{"formula": "Y2Fe12As7", "sg": "P-6", "xc": "r²SCAN", "volume per atom [Å³/atom]": 14.9}
{"formula": "SrGeWO6", "sg": "P312, no. 149", "xc": "r²SCAN shifted to the HSE06 gap", "n_⊥c (λ = 589 nm)": 2.06, "refractive index n in the crystallographic c direction at λ = 589 nm": 1.95}
{"formula": "SrIrPdGa2", "sg": "P4/nmm, no. 129", "xc": "r²SCAN", "electron occupation of the 5d subshell per iridium atom": 8.3, "occupied Ir 5d band centre relative to E_F [eV]": -2.47, "electron occupation of the 4d subshell per palladium atom": 9.4, "occupied Pd 4d band centre relative to E_F [eV]": -3.39, "electron occupation of the 4s subshell per gallium atom": 1.3, "occupied Ga 4s band centre relative to E_F [eV]": -6.76}
{"formula": "ZrCrB4", "sg": "Cmmm, no. 65", "xc": "r²SCAN", "D(E_F) [per eV per atom]": 0.22}
{"formula": "Y5Ir2O12", "sg": "C2/m, no. 12", "xc": "r²SCAN", "average iridium spin moment with its induced spin polarisation included [Bohr magnetons]": 1.5}
{"formula": "β-BiF3", "xc": "r²SCAN", "hole effective mass along a [m0]": 3.5, "hole effective mass along the c axis [m0]": 3.7, "hole effective mass along the b axis [m0]": 5.4}
{"formula": "CaCu2F8", "sg": "I422, no. 97", "xc": "r²SCAN with spin–orbit coupling", "r2SCAN band gap with spin-orbit coupling [eV]": 1.74}
{"formula": "TiW", "sg": "Cmmm, no. 65", "xc": "r²SCAN", "electron occupation of the 3d subshell per titanium atom": 2.9, "occupied Ti 3d band centre relative to E_F [eV]": -1.34, "electron occupation of the 5d subshell per tungsten atom": 5.1, "occupied W 5d band centre relative to E_F [eV]": -2.01}
{"formula": "CeEu2B2N4", "sg": "Immm, no. 71", "xc": "r²SCAN", "magnetization [T]": 1.33, "spin polarization at the Fermi level [%]": 87}
{"formula": "Sr5Mg2Sb5F", "sg": "Cmcm, no. 63", "xc": "r²SCAN+rVV10", "electron occupation of the 5s subshell per antimony atom": 1.8, "occupied Sb 5s band centre relative to E_F [eV]": -8.77, "electron occupation of the 5p subshell per antimony atom": 4.7, "occupied Sb 5p band centre relative to E_F [eV]": -1.88, "electron occupation of the 2p subshell per fluorine atom": 5.8, "occupied F 2p band centre relative to E_F [eV]": -6.28}
{"formula": "Cs2UBr5Cl", "sg": "I4mm, no. 107", "xc": "r²SCAN+U", "average net Bader charge per Cs atom [e]": 0.88, "average net Bader charge per U atom [e]": 2.27, "average net Bader charge per Br atom [e]": -0.67, "average net Bader charge per Cl atom [e]": -0.69}
{"formula": "AgTeF6", "sg": "P-31c, no. 163", "xc": "r²SCAN", "Im ε_inter at ħω = 3 eV": 0.00, "Im ε_inter at ħω = 5 eV": 0.47}
{"formula": "Ba2AuTe3", "sg": "Cmcm, no. 63", "xc": "r²SCAN+rVV10", "reflectance at 450 nm [%]": 30, "reflectance at 550 nm [%]": 21, "reflectance at 633 nm [%]": 18, "reflectance at 650 nm [%]": 16}
{"formula": "C2H12F6N2O6P2U2", "sg": "P-1, no. 2", "xc": "HSE06", "calculated E_g^dir [eV]": 3.38}
{"formula": "K5AgO2S", "sg": "P4/mmm", "xc": "HSE06", "calculated E_g^dir [eV]": 3.01, "calculated band gap with SOC [eV]": 2.89}
{"formula": "Rb2Cd2PdBr8", "sg": "C2/m, no. 12", "xc": "r²SCAN+rVV10", "Rb-site V_zz [×10²¹ V/m²]": -2.22, "asymmetry parameter of the electric field gradient at Rb": 0.07, "abs(C_Q) for Rb [MHz]": 7.18, "highest zero-field quadrupole resonance frequency of the Rb nuclei [MHz]": 3.59, "Cd-site V_zz [×10²¹ V/m²]": -15.6, "asymmetry parameter of the electric field gradient at Cd": 0.82}